Computed values

Sr4MnRh4Cu (P2/m)
functional: r²SCAN
formation energy from the elements: -0.20 eV per atom

Ca5P3 (P63/mcm)
functional: r²SCAN+rVV10
formation energy from the elements: -1.28 eV per atom

zinc-blende beryllium oxide, no spin
functional: r²SCAN
formation energy from the elements: -2.97 eV per atom
experimental value: BeO (bromellite, P63mc): formation enthalpy = -145.7 kcal/mol

Ba8Pd8O23 (P-1, triclinic)
functional: r²SCAN+U
formation energy from the elements: -1.74 eV per atom

Rb2Ba3Sr8Te12 (R-3m, rhombohedral)
functional: vdW-DF-cx
formation energy from the elements: -1.66 eV per atom

BaSrAs (R3m, rhombohedral)
functional: vdW-DF-cx
formation energy from the elements: -0.89 eV per atom

LiZn6Mo16TcO56 (P1)
functional: r²SCAN
formation energy from the elements: -1.96 eV per atom

lanthanum tantalate (P2/c, monoclinic)
functional: r²SCAN
formation energy from the elements: -3.53 eV per atom

AgIn5Hf2(BO3)8 (P-1, triclinic)
functional: r²SCAN
formation energy from the elements: -2.46 eV per atom

CsTaO3 (C2/m)
functional: r²SCAN+rVV10
formation energy from the elements: -2.89 eV per atom

CdTe2 (Pa-3)
functional: r²SCANh
formation energy from the elements: -0.35 eV per atom

Au4HgSb12 (Im-3, cubic)
functional: r²SCAN
formation energy from the elements: 0.00 eV per atom

Sr4Ru3O12 (R-3, rhombohedral)
functional: r²SCAN
formation energy from the elements: -2.06 eV per atom

Y2Ru3Ga (R-3m, rhombohedral)
functional: r²SCAN
formation energy from the elements: -0.46 eV per atom

CsLi2Sb (Pmmn)
functional: r²SCAN+rVV10
formation energy from the elements: -0.70 eV per atom

BeSiP2 (I-42d)
functional: r²SCAN
formation energy from the elements: -0.45 eV per atom

K18Ni10Sn11O40 (P1)
functional: r²SCAN+U
formation energy from the elements: -1.68 eV per atom

BeAl2GeN4 (I-42m, tetragonal)
functional: r²SCAN
formation energy from the elements: -1.16 eV per atom

Ag2ZrSiO5 (Pnna, orthorhombic)
functional: r²SCAN
formation energy from the elements: -2.26 eV per atom

B2 cobalt aluminide (Pm-3m, cubic)
functional: r²SCAN
formation energy from the elements: -0.54 eV per atom
experimental value: formation enthalpy = -113 kJ/mol

Ti6Ru2C5 (R-3m, rhombohedral)
functional: r²SCAN
formation energy from the elements: -0.77 eV per atom

Ti2AgN (P-3m1, trigonal)
functional: r²SCAN
formation energy from the elements: -1.03 eV per atom

Mg2Fe3Ni9P7 (P-6, hexagonal)
functional: r²SCAN
formation energy from the elements: -0.53 eV per atom

K2SbOF5 (Cm, monoclinic)
functional: r²SCAN+rVV10
formation energy from the elements: -2.68 eV per atom